amorphous In-Ga-Zn oxide (In:Ga:Zn = 2:1:3), O atom (of a hydroxyl; neighbours Ga at 2.04 Å (which has 5 O), Zn at 2.17 Å (6 O), In at 2.36 Å (5 O); H at 0.972 Å; 0.97 Å from the defect) at interstitial H (charge +1; as a hydroxyl; nearest metals Ga at 2.5 Å, In at 2.5 Å, Ga at 2.8 Å, Zn at 2.9 Å and In at 2.9 Å) | HSE06 on r2SCAN geometries (remark: such values missed their lab check; a learned potential made the glass) | ¹⁷O NMR quadrupolar coupling parameter C_Q -6.59 MHz | asymmetry parameter of the nuclear quadrupole interaction 0.60